Compound; Case; Functional; Difference in zero-point vibrational energy between the product and the separated reactants [eV]
dimer-reconstructed Si(100)-(2×1) surface with each dimer atom capped by one F; "etch step F(g) → F (on its neighbour Si), with the surface's Si-Si parted (the first reaction of F• near the Ge-Si back bond of (*Si)2GeF2; once the site has reacted with 1 F2; Ge in place of the reacting Si atom), cell area 1.18 nm²"; r2SCAN+rVV10; 0.05